| Crystal | Symmetry | Case | Theory | Remark | Result |
|---|---|---|---|---|---|
| SiGe7 | P3m1 | - | PET-MAD-S 1.6 (machine-learned potential) | - | directionally averaged lattice thermal conductivity κ_L at room temperature 37.28 W/mK; lattice thermal conductivity perpendicular to the c axis at room temperature 40.82 W/mK; κ_L,c(300 K) 30.19 W/mK; directionally averaged lattice thermal conductivity at room temperature without isotope scattering 41.91 W/mK |
| PbSi2CGe2 | No. 156 | ε_biax = +3% in the (11-20) plane | DFT (PBEsol) | - | N(E) within ~0.2 eV of E_F 0.092 states/eV per atom; elastic strain energy 18.96 meV per atom; mean in-plane stress σ_∥ (positive = tensile) 4.727 GPa |
| W3Zn2CdIn6 intermetallic | No. 69 | - | PET-OMAD-S (machine-learned potential) | - | wavenumber of the lowest-lying optical phonon at the Brillouin zone centre (negative if imaginary) 52.93 cm-1 |
| IrRhZnGa intermetallic | No. 216 | ε_biax = +3% in the (110) plane | MACE-MPA-0 (machine-learned potential) | - | elastic strain energy 22.22 meV per atom; mean in-plane stress σ_∥ (positive = tensile) 7.850 GPa |
| Ga3BN2P2 | No. 115 | - | r2SCANh | - | calculated direct band gap 1.067 eV |
| InGa4BP6 | No. 156 | - | r2SCAN0 | - | calculated direct band gap 1.804 eV |
| SrZn2CdGa intermetallic | No. 107 | - | DFT (r2SCAN) | - | c-axis resistivity–mean free path product 13.92 10⁻¹⁶ Ω m² |
| CsRbS (cesium rubidium sulfide) | No. 216 | - | DFT (PBEsol) | - | static k value 6.8 |
| Au2CrO2 (gold chromium oxide) | No. 164 | ε_biax = +0.5% in the (0001) plane | DFT (r2SCAN) | without LO-TO splitting | top zone-centre optical mode 574 cm-1 |
| PtCu3 | Pm-3m | +2.4% biaxial strain in the (001) plane | SevenNet-0 (machine-learned potential) | - | cell volume per atom 13.0 A^3/atom |
| NiRhAl2 intermetallic | No. 119 | - | MACE-MPA-0 (machine-learned potential) | - | formation energy per atom -0.69 eV atom⁻¹ |
| InGaPAs | R3m | -3% biaxial strain in the (0001) plane | rev-vdW-DF2 | - | elastic strain energy 19.33 meV per atom; mean in-plane stress σ_∥ (positive = tensile) -4.345 GPa |
| Ca3SSe2 | P-3m1 | at 0.5 GPa | MS2 | - | cell volume per atom 24.9 A^3/atom |
| zinc-blende SiGe | No. 216 | ε_biax = -1.2% in the (110) plane | MS2 | - | elastic strain energy 4.191 meV per atom; mean in-plane stress σ_∥ (positive = tensile) -2.513 GPa |
| FePt2Ni | P4/mmm | - | HSE03 | - | magnetic moment per atom 1.41 μB/atom |
| LaBi2O4Br | No. 123 | [100] axis strained uniaxially by +1.6% | r2SCAN+D3(BJ)-ATM | - | calculated direct band gap 2.123 eV |
| Mg3VRh4 intermetallic | No. 166 | - | PET-MAD-S 1.6 (machine-learned potential) | - | second-order elastic constant C44 77.61 GPa; Hill-averaged Poisson ratio 0.268; longitudinal sound velocity v_l (polycrystalline) 5.605 km/s; polycrystalline shear wave velocity 3.157 km/s; Debye temperature (elastic) 431.1 K |
| Sc2FeCuCo4C2 | I4/mmm | at 2 GPa | DFT (r2SCAN) | - | length of lattice vector a 5.321 Å; c lattice constant 7.725 Å; calculated density 7.122 g/cm³; average nearest-neighbour interatomic distance 2.047 Å; shortest Sc nearest-neighbour distance 2.661 Å; largest Sc–ligand distance in the first coordination shell 2.696 Å |
| CrMn2Ni intermetallic | No. 225 | - | PET-OMat-S (machine-learned potential) | without LO-TO splitting | top zone-centre optical mode 225 cm-1 |
| NbPd2 | Immm | -1% biaxial strain in the (100) plane | LAK | - | calculated energy gap 0.00 eV |
| InBr2Cl | No. 5 | - | r2SCAN+D3(BJ) | - | cell volume per atom 29.9 A^3/atom |
| Sc2In2AlN5 (scandium indium aluminum nitride) | No. 166 | at 1.5 GPa | DFT (r2SCAN) | - | calculated direct band gap 2.390 eV |
| RuAl intermetallic | No. 10 | fixed AgAl cell | DFT (r2SCAN) | - | average nearest-neighbour interatomic distance 2.650 Å; mean distance between the ruthenium site and the 12 closest atoms 2.871 Å |
| HfTi2O6 | Cm | - | DFT (r2SCAN) | - | cell volume per atom 11.7 A^3/atom |